Computed values

r2SCAN meta-GGA predicts that InAgNi$_{2}$ (#187) has a calculated energy gap of 0.0 eV.